Calculations on BaMgS$_{2}$ (space group No. 63) with r2SCAN+rVV10 shifted to the HSE06 gap yield a refractive index at long wavelengths of 2.10, an electronic permittivity of 4.41, a refractive index at 589 nm of 2.17, a birefringence at long wavelengths of 0.038, a birefringence at 589 nm of 0.040 and a Abbe number of 21.

With r2SCAN+rVV10 shifted to the HSE06 gap, we obtain for CsRbPdCl4 (space group Pmmm) a refractive index at long wavelengths of 1.69, an electronic permittivity of 2.86, a refractive index at 589 nm of 1.72, a birefringence at long wavelengths of 0.166, a birefringence at 589 nm of 0.193 and a Abbe number of 27.

Calculations on Br$_{7}$CsHg$_{3}$ (space group No. 12) with r2SCAN+rVV10 shifted to the HSE06 gap yield a refractive index at long wavelengths of 2.06, an electronic permittivity of 4.26, a refractive index at 589 nm of 2.16, a birefringence at long wavelengths of 0.403, a birefringence at 589 nm of 0.474 and a Abbe number of 13.

With r2SCAN shifted to the HSE06 gap, we obtain for SbP2O7 (space group Pna21) a refractive index at long wavelengths of 1.71, an electronic permittivity of 2.94, a refractive index at 589 nm of 1.74, a birefringence at long wavelengths of 0.026, a birefringence at 589 nm of 0.029 and a Abbe number of 42.

With r2SCAN shifted to the HSE06 gap, we obtain for CoLiN (space group No. 62) a refractive index at long wavelengths of 4.42, an electronic permittivity of 19.5, a refractive index at 589 nm of 3.60, a birefringence at long wavelengths of 2.381, a birefringence at 589 nm of 1.494 and an onset of direct absorption at 1 per μm of 1.23 eV.

Calculations on BiFO$_{2}$Pb (space group No. 156) with r2SCAN+rVV10 shifted to the HSE06 gap yield a refractive index at long wavelengths of 2.25, an electronic permittivity of 5.08, a refractive index at 589 nm of 2.34, a birefringence at long wavelengths of 0.019, a birefringence at 589 nm of 0.022 and a Abbe number of 18.

Calculations on O$_{14}$Te$_{2}$Tl$_{2}$U$_{3}$ (space group No. 2) with r2SCAN shifted to the HSE06 gap with spin–orbit coupling yield a refractive index at long wavelengths of 1.99, an electronic permittivity of 3.95, a refractive index at 589 nm of 2.04, a birefringence at long wavelengths of 0.110, a birefringence at 589 nm of 0.111 and a Abbe number of 24.

With r2SCAN+rVV10 shifted to the HSE06 gap, we obtain for Na$_{3}$ScTb$_{2}$Te$_{6}$ (space group No. 12) a refractive index at long wavelengths of 2.67, an electronic permittivity of 7.15, a refractive index at 589 nm of 3.11, a birefringence at long wavelengths of 0.209, a birefringence at 589 nm of 0.443 and an onset of direct absorption at 1 per μm of 2.37 eV.